Q: What does Buckingham (force field) give for titania (P3$_{2}$21) (+1.6% biaxial strain in the (0001) plane, other dimensions held)?
A: The softest optical mode frequency at q = 0 (negative if unstable) is 83.03 cm⁻¹.

Q: What does PBEsol give for Ti$_{2}$Ta$_{2}$NbVC$_{6}$ (Amm2) (-1.5% uniaxial strain along [001])?
A: The density of states within about 0.4 eV of the Fermi energy is 0.379 states/eV per atom, the energy relative to the unstrained structure is 4.627 meV/atom and the tension-positive uniaxial stress is -9.902 GPa.